ordered Si0.5Ge0.5O2 (Pnc2); SevenNet-0+D3(BJ) (machine-learned potential); formation energy referenced to the Pbcn phases of GeO2 and SiO2: 23.43 meV/atom